Simulation summary

formula	symmetry	case	theory	result	measured
NiRu	No. 123	shear strain of +1.5% between the [001] and [100] directions	LDA	wavenumber of the lowest-lying optical phonon at the Brillouin zone centre (negative if imaginary) 184.1 cm^-1	-
ordered In₀.₅Al₀.₅N	No. 156	-	r2SCAN	theoretical E_gap 1.0 eV	In0.5Al0.5N (alloy, wurtzite, P63mc): optical gap 2.56 eV (film, sputtered on sapphire, degenerate n-type 10^20-10^21 cm-3, Burstein-Moss shifted)